According to LDA, cubic Al3S4 in P-43m, #215 has a mean density of states in a window of roughly ±0.2 eV centred on EF of 0.301 states/eV per atom and an energy difference ΔE with respect to the C2/m phase of 83.24 meV/atom.

At the PBEsol level, tetragonal RuAu3Al4 in P4/mmm, #123 shows a mean density of states in a window of roughly ±0.2 eV centred on EF of 0.403 states/eV per atom.

At the TPSS level, tetragonal Ba2LaSbO6 in P4/mmm, #123 (on the lattice of Ba2TlSbO6) shows a mean density of states in a window of roughly ±0.2 eV centred on EF of 0.179 states/eV per atom.

At the PBEsol level, Pd2AsTe in P-6m2 shows a mean density of states in a window of roughly ±0.2 eV centred on EF of 0.533 states/eV per atom, a mean Fermi speed of 5.865 10⁵ m/s, a Voigt–Reuss–Hill shear modulus of 22.48 GPa, a VRH-averaged elastic modulus E of 63.70 GPa, a stiffness matrix element C11 of 155.9 GPa and a stiffness matrix element C12 of 123.0 GPa.

According to PBEsol, tetragonal SrPdNiBiSb in P4/nmm, #129 has a mean density of states in a window of roughly ±0.2 eV centred on EF of 0.526 states/eV per atom.

According to rSCAN, γ-ZrH in P42/mmc (+0.8% biaxial strain in the (001) plane) (remark: doubtful) has a mean density of states in a window of roughly ±0.2 eV centred on EF of 0.444 states/eV per atom and a mean Fermi speed of 3.462 10⁵ m/s.

According to r2SCAN, tetragonal MnCo2Ir2ZnGa2 in P4mm, #99 has a mean density of states in a window of roughly ±0.2 eV centred on EF of 0.490 states/eV per atom, a spin polarisation near the Fermi level of -6.69 % and a maximum spin magnetic moment on a single atom of 3.482 μ_B.

At the GFN1-xTB (tight binding) level, rhombohedral Si3Ge6C in R3m, #160 (+1% uniaxial strain along [0001]) shows a mean density of states in a window of roughly ±0.2 eV centred on EF of 0.113 states/eV per atom.

According to PBEsol, RbIn2TiCl6 in R3 (+1.5% biaxial strain in the (0001) plane, other dimensions held) has a mean density of states in a window of roughly ±0.2 eV centred on EF of 0.686 states/eV per atom, a spin polarisation near the Fermi level of 100 %, a maximum spin magnetic moment on a single atom of 0.870 μ_B, a strain energy of 1.688 meV/atom and a mean in-plane stress σ∥ (positive = tensile) of 0.673 GPa.

At the HSE06 level, fluorite-type PtSn2 in Fm-3m, #225 shows a mean density of states in a window of roughly ±0.2 eV centred on EF of 0.271 states/eV per atom and a mean Fermi speed of 10.62 10⁵ m/s.

According to WC, orthorhombic ordered In2Se0.5S0.5 in Amm2, #38 has a mean density of states in a window of roughly ±0.2 eV centred on EF of 0.266 states/eV per atom.

At the r2SCAN level, Ti2PdNi3Al2 in P3m1 shows a mean density of states in a window of roughly ±0.2 eV centred on EF of 0.660 states/eV per atom.

According to BLYP, trigonal VRu2MoN4 in P3m1, #156 has a mean density of states in a window of roughly ±0.2 eV centred on EF of 0.688 states/eV per atom.

At the HSE06 level, tetragonal TiIrRhGa in I-4m2, #119 shows a mean density of states in a window of roughly ±0.2 eV centred on EF of 0.206 states/eV per atom and a mean Fermi speed of 8.362 10⁵ m/s.

According to r2SCAN, Pt5CuAl4 in P4/mmm (on the lattice of Ni5CuAl4) has a mean density of states in a window of roughly ±0.2 eV centred on EF of 0.311 states/eV per atom, a stiffness matrix element C11 of 474.4 GPa, a stiffness matrix element C12 of 508.5 GPa, a stiffness matrix element C13 of 494.6 GPa, a stiffness matrix element C33 of 473.8 GPa and a stiffness matrix element C44 of 209.6 GPa.

At the LDA (VWN) level, 1T-vanadium(IV) sulfide (at 6 GPa) shows a mean density of states in a window of roughly ±0.2 eV centred on EF of 0.681 states/eV per atom and a mean Fermi speed of 3.433 10⁵ m/s.

According to HSEsol, rhombohedral Ta2In2C in R-3m, #166 has a mean density of states in a window of roughly ±0.2 eV centred on EF of 0.291 states/eV per atom.

According to LDA (VWN), tetragonal ScPd8 in I4/mmm, #139 has a mean density of states in a window of roughly ±0.2 eV centred on EF of 1.105 states/eV per atom.

According to r2SCAN, tetragonal Ba2OsP2 in I4/mmm, #139 (at 4 GPa) has a mean density of states in a window of roughly ±0.2 eV centred on EF of 0.421 states/eV per atom, a spin polarisation near the Fermi level of -43.03 % and a maximum spin magnetic moment on a single atom of 0.394 μ_B.

At the r2SCAN level, tetragonal Co2MnPd in P4/nmm, #129 shows a mean density of states in a window of roughly ±0.2 eV centred on EF of 0.638 states/eV per atom, a spin polarisation near the Fermi level of -59.01 % and a maximum spin magnetic moment on a single atom of 3.460 μ_B.

According to LDA, rhombohedral Ti3Mo2C2N3 in R3m, #160 (at 4 GPa) has a mean density of states in a window of roughly ±0.2 eV centred on EF of 0.433 states/eV per atom.

According to r²SCAN-L, rhombohedral PdIr3GeSi3 in R3, #146 has a mean density of states in a window of roughly ±0.2 eV centred on EF of 0.336 states/eV per atom.

According to HSE06, tetragonal Sc6AlSn in P4/mmm, #123 (+3% shear strain between [001] and [100]) (remark: doubtful: the cells may differ in a second way, such as a distortion that only some of them made, so their differences needn't come from the stated change) has a mean density of states in a window of roughly ±0.2 eV centred on EF of 1.178 states/eV per atom, a strain energy of 1.830 meV/atom and a stress in shear of 1.365 GPa.

According to r2SCAN, hexagonal NbNi7 in P-6m2, #187 has a mean density of states in a window of roughly ±0.2 eV centred on EF of 1.392 states/eV per atom, a Voigt–Reuss–Hill shear modulus of 81.89 GPa, a VRH-averaged elastic modulus E of 219.2 GPa, a stiffness matrix element C11 of 346.1 GPa, a stiffness matrix element C12 of 180.3 GPa and a stiffness matrix element C13 of 146.2 GPa.